[PBEsol] hexagonal YGaO3 in P63cm, C substituting for Ga, 1 in 6 (remark: doubtful): net spin magnetization integrated over the cell = 0.159 μB, maximum local spin moment = 0.009 μB
[PBEsol] Ca2LaTaN4 in Pmn21, Si substituting for N (site 3 of 3), 1 in 16: net spin magnetization integrated over the cell = 1 μB, maximum local spin moment = 0.257 μB
[r²SCAN] yttrium scandium gallium nitride (YScGa2N4) in P2/m, #10, neutral yttrium vacancy defect (VY), 32-atom cell: net spin magnetization integrated over the cell = 3 μB, maximum local spin moment = 0.364 μB
[r²SCAN+D3(BJ)] antiperovskite Ca3SnO in Pm-3m, #221, antimony replacing tin (SbSn), 1 in 8 (remark: doubtful): net spin magnetization integrated over the cell = 0.250 μB, maximum local spin moment = 0.006 μB
[r²SCAN] PbB4O7 in Pmn21, #31, phosphorus replacing oxygen (PO) (site 1 of 4), 1 in 28: net spin magnetization integrated over the cell = 1 μB, maximum local spin moment = 0.312 μB
[PBEsol] K3NaZn2Sn2 intermetallic in Pm, #6, neutral sodium vacancy defect (VNa), 32-atom cell (remark: doubtful): net spin magnetization integrated over the cell = 0.498 μB, maximum local spin moment = 0.033 μB
[PBEsol] kyanite (Al2SiO5) in P-1, Ag substituting for Al (site 4 of 4), 1 in 8 (remark: doubtful: the moment doesn't fit the electron count, so bands are partly filled on this k-mesh): net spin magnetization integrated over the cell = 1.5 μB, maximum local spin moment = 0.603 μB
[HSE06] cubic Laves phase YbRh2, iridium replacing rhodium (IrRh), 1 in 16 (remark: doubtful): net spin magnetization integrated over the cell = 1.761 μB
[r²SCAN] Ra2AsI in R-3m, #166, neutral iodine vacancy defect (VI), 28-atom cell: net spin magnetization integrated over the cell = 1 μB, maximum local spin moment = 0.016 μB
[PBEsol] magnesium zinc oxide (MgZn2O3) in P-3m1, #164, neutral magnesium vacancy defect (VMg), 48-atom cell (remark: doubtful): net spin magnetization integrated over the cell = 0.240 μB, maximum local spin moment = 0.057 μB
[PBEsol] SnGe12Si3 in Pm, In substituting for Ge (site 12 of 12), 1 in 24 (remark: doubtful): net spin magnetization integrated over the cell = 0.244 μB, maximum local spin moment = 0.016 μB
[PBEsol] Sr2H2BrI in P4mm, #99, sulfur replacing bromine (SBr), 1 in 4: net spin magnetization integrated over the cell = 0.926 μB, maximum local spin moment = 0.498 μB
[PBEsol] MgLa2HfO6 in P21/c, N substituting for O (site 3 of 3), 8.33% N: net spin magnetization integrated over the cell = 1 μB, maximum local spin moment = 0.621 μB
[r²SCAN+D3(BJ)-ATM] La2GeI2 in R-3m, #166, arsenic replacing germanium (AsGe), 1 in 7 (remark: doubtful): net spin magnetization integrated over the cell = 0.464 μB, maximum local spin moment = 0.014 μB
[optB88-vdW] LaCrP2O8 in P-3, #147, neutral oxygen vacancy defect (VO) (3-fold site), 36-atom cell: net spin magnetization integrated over the cell = 9 μB, maximum local spin moment = 2.834 μB
[HSE06] lanthanum niobium oxide (LaNbO4) in I41/a, #88, cerium replacing lanthanum (CeLa), 10% Ce: net spin magnetization integrated over the cell = 1 μB, maximum local spin moment = 0.951 μB
[r²SCAN+rVV10] GaAl3N4 in P-4m2, neutral Al vacancy (site 1 of 2), 32-atom cell: net spin magnetization integrated over the cell = 1 μB, maximum local spin moment = 0.196 μB
[PBEsol] CaWO4 in I41/amd, N substituting for O, 1 in 24: net spin magnetization integrated over the cell = 1 μB
[PBEsol] strontium chloride (SrCl4) in P-1, #2, tellurium replacing chlorine (TeCl) (site 3 of 4), 1 in 24: net spin magnetization integrated over the cell = 1 μB, maximum local spin moment = 0.350 μB
[LDA] InAl2BP4 in Cm, #8, neutral phosphorus vacancy defect (VP) (site 3 of 4), 32-atom cell (remark: doubtful): net spin magnetization integrated over the cell = 0.001 μB, maximum local spin moment = 0.000 μB
[r²SCAN] MnPdNiAu intermetallic in I-4m2, #119, silver replacing nickel (AgNi), 1 in 8 (remark: doubtful: a reported test of magnetic order or of stability may not show what is said of it): net spin magnetization integrated over the cell = 0.599 μB
[PBEsol+SOC] CoSb2O6 in P-31m, #162, neutral cobalt antisite on the antimony site (CoSb), 27-atom cell (remark: not the ground state): net spin magnetization integrated over the cell = 10.98 μB, maximum local spin moment = 2.728 μB, maximum absolute site-resolved orbital moment m_orb = 0.181 μB
[r²SCAN] strontium bismuth oxide (SrBiO3) in R3, #146, nitrogen replacing oxygen (NO) (site 1 of 2), 4.17% N: net spin magnetization integrated over the cell = 0.999 μB, maximum local spin moment = 0.315 μB
[r²SCAN+rVV10] MnGa4 intermetallic in Im-3m, #229, platinum replacing manganese (PtMn), 1 in 8 (remark: doubtful): net spin magnetization integrated over the cell = 1.621 μB
[r²SCAN] cobalt platinum fluoride (CoPtF6) in R-3, #148, gallium replacing cobalt (GaCo), 1 in 4: net spin magnetization integrated over the cell = 8 μB, maximum local spin moment = 2.710 μB
[MGGAC] lanthanum tantalum niobium oxide (La2TaNbO8) in P2, #3, phosphorus replacing oxygen (PO) (site 1 of 4), 12.5% P: net spin magnetization integrated over the cell = 1 μB, maximum local spin moment = 0.311 μB
[Hartree-Fock] Cs2La2SSe3 in P3m1, #156, arsenic replacing selenium (AsSe) (site 2 of 3), 16.7% As: net spin magnetization integrated over the cell = 1 μB, maximum local spin moment = 0.541 μB
[r²SCAN] rhombohedral perovskite LaAlO3, tantalum replacing aluminum (TaAl), 1 in 8: net spin magnetization integrated over the cell = 2 μB
[LDA] barium vanadium nitride (Ba2VN3) in Cmcm, #63, neutral barium vacancy defect (Va_{Ba}), 36-atom cell: net spin magnetization integrated over the cell = 1.999 μB, maximum local spin moment = 0.337 μB
[LDA] potassium sodium yttrium iodide (K2NaYI6) in R3, #146, tellurium replacing iodine (TeI) (site 2 of 2), 1 in 18: net spin magnetization integrated over the cell = 1.001 μB, maximum local spin moment = 0.395 μB
[DD-PBE0] rock salt PbSe, molybdenum replacing lead (MoPb), 1 in 16: net spin magnetization integrated over the cell = 4 μB, maximum local spin moment = 2.209 μB
[HSE06+D3(BJ)] vanadium tin tantalum selenide (VSn2TaSe8) in P2/m, #10, antimony replacing selenium (Sb_{Se}) (next to 1 Sn and 2 Ta), 1 in 16: net spin magnetization integrated over the cell = 4.818 μB, maximum local spin moment = 1.925 μB